Computed values

m-ZrO2, Zr-site Be (Be_Zr), charge -1, spin 1/2, about C1 symmetry, nucleus: Zr with 7 O at 2.04 to 2.27 Å, 2.27 Å from the atom with the most spin | HSE06 hybrid DFT (remark: this charge is never the stable one; the isotropic part is numerically unsure by about 3 MHz; the isotropic part lacks core polarization) | zirconium-91 principal hyperfine coupling (smallest in magnitude): 5.69 MHz | ⁹¹Zr hyperfine interaction tensor eigenvalue of second-largest magnitude: 5.82 MHz | ⁹¹Zr principal hyperfine coupling constant of largest magnitude: 7.32 MHz